Simulation summary

rev-vdW-DF2 run on hydroxylated wurtzite ZnO(0001), with 5.6 bridging OH per nm², ordered monolayer of the aminosilane C12H29NSi (O-H* + R-SiMe2(NMe2) → O-SiMe2R* + HNMe2, R = octyl), molecules packed at 2.77 per nm², 1 to a cell (remark: the polar slab has an unscreened field) finished: number of gauche dihedrals in the tail chains = 0 per cell, average number of bonds between adsorbate and surface, Nb = 1 per molecule, adsorbate–surface Si–O bond length = 1.65 Å